Calculated properties

1. NbSb₂(201̄) on a TaSb₂(201̄) substrate: r²SCAN+rVV10 work of separation 2.03 J m-2, shortest nearest-neighbour distance across the interface 2.79 Å, work function difference (NbSb₂ minus TaSb₂) -0.04 eV
2. Pd(111) on MgWO4(010) (wolframite structure): r²SCAN+rVV10 (remark: this method failed a lab check: a work of adhesion's change between two substrates) work of separation 0.86 J m-2, Wad (capped at 2γ_metal) 0.86 J m-2, wetting angle 123 degrees
3. hexagonal C(0001) on a GeF₂(011) substrate: r²SCAN+rVV10 (remark: this method failed a lab check: work of separation) work of separation 0.27 J m-2
4. S_As substitutional defect at the interface between Au(001) and GaAs(001), 0.78×10¹⁴ atoms/cm²: DFT (r2SCAN) (remark: the reference site may not be converged; an idealized interface; this method failed its lab check on Si and Ge) bulk-to-interface segregation energy ΔE_seg (GaAs bulk reference) -0.77 eV
5. AgAlSe₂(101) covered by AgInS₂(101): r²SCAN+rVV10 (remark: not checked against measurements) valence-band edge of AgInS₂ above that of AgAlSe₂ -0.01 eV, conduction-band edge of AgInS₂ above that of AgAlSe₂ -0.99 eV
6. substitutional B on the Si site at the NiSi(100)/Si(111) interface, 1.3×10¹⁴ atoms/cm²: hybrid DFT (HSE06) (remark: a nearly equal site gives another shift; the contact is strongly strained; the reference site may not be converged; an idealized interface; the same calculation in r2SCAN failed its lab check) impurity energy at the interface relative to the Si interior -0.78 eV, bulk-to-interface segregation energy ΔE_seg (NiSi bulk reference) -1.31 eV, partitioning energy (bulk NiSi minus bulk Si) 0.53 eV
7. CuInO₂(112̄0) on a SiGe(110) substrate: r²SCAN+rVV10 work of separation 2.27 J m-2, shortest nearest-neighbour distance across the interface 1.63 Å, interface dipole -1.37 eV
8. ScTaO₄(110) on a Dy₂O₃(110) substrate: r²SCAN+rVV10 work of separation 2.76 J m-2, shortest nearest-neighbour distance across the interface 1.97 Å, interface dipole 2.07 eV
9. Zn₀.₉₃₇₅Mg₀.₀₆₂₅S₀.₀₆₂₅Se₀.₉₃₇₅/Zn₀.₅₆₂₅Cd₀.₄₃₇₅S₀.₈₇₅Te₀.₁₂₅ heterojunction (substrate: GaAs(110)): HSE06 + spin-orbit coupling conduction-band edge of Zn₀.₅₆₂₅Cd₀.₄₃₇₅S₀.₈₇₅Te₀.₁₂₅ above that of Zn₀.₉₃₇₅Mg₀.₀₆₂₅S₀.₀₆₂₅Se₀.₉₃₇₅ -0.291 eV, valence-band edge of Zn₀.₉₃₇₅Mg₀.₀₆₂₅S₀.₀₆₂₅Se₀.₉₃₇₅ above that of Zn₀.₅₆₂₅Cd₀.₄₃₇₅S₀.₈₇₅Te₀.₁₂₅ -0.049 eV, calculated energy gap of Zn₀.₉₃₇₅Mg₀.₀₆₂₅S₀.₀₆₂₅Se₀.₉₃₇₅ 2.398 eV, calculated energy gap of Zn₀.₅₆₂₅Cd₀.₄₃₇₅S₀.₈₇₅Te₀.₁₂₅ 2.058 eV
10. ScVO₄(100) covered by ZnSnAs₂(101): r²SCAN+rVV10 with HSE06 band edges valence-band edge of ZnSnAs₂ above that of ScVO₄ 3.68 eV, conduction-band edge of ZnSnAs₂ above that of ScVO₄ 0.18 eV
11. MgAl₂O₄(100) on a WC(101̄0) substrate: r²SCAN+rVV10 (remark: this method missed its lab check) static relative permittivity of the film normal to the interface 7.96
12. a-Tm₀.₇Sc₀.₃O₁.₅ on a GaN substrate: r²SCAN with hybrid band edges (remark: a learned potential made the glass; this method failed a lab check: barrier for electrons; 4f levels left out) conduction-band edge of Tm₀.₇Sc₀.₃O₁.₅ above that of GaN 1.462 eV
13. a-Ga₀.₈Tm₀.₂O₁.₅ on a GaN substrate: r²SCAN with hybrid band edges (remark: a learned potential made the glass; 4f levels left out) valence-band edge of GaN above that of Ga₀.₈Tm₀.₂O₁.₅ 1.08 eV
14. SrF₂(111) covered by Ge₄As₂Te₇(0001): r²SCAN+rVV10 with HSE06 band edges valence-band edge of Ge₄As₂Te₇ above that of SrF₂ 4.85 eV
15. NiB(010) on a tetragonal GeO₂(100) substrate: r²SCAN+rVV10 (remark: this method failed a lab check: work of separation) work of separation 0.69 J m-2
16. Ag(111) on top of Sn-terminated CaSnO₃(010) (orthorhombic perovskite type): r²SCAN+rVV10 with HSE06 band edges Schottky barrier to the conduction band 1.33 eV